Computed values

formula & case & functional & remark & position of the +1/0 charge transition level relative to the valence-band maximum of 4H-SiC [eV] \\
\hline
C dangling bond (backed by three Si, a C adatom over a second-layer C) near the interface of nitrided SiO2 on the polar faces of 4H-SiC & 0.4 Å into the amorphous SiO2 from interface 1, the Si face, (0001), of 4H-SiC against nitrided SiO2 & HISS & one site in one model; the same calculation in HSE06 missed its lab check & 2.89 \\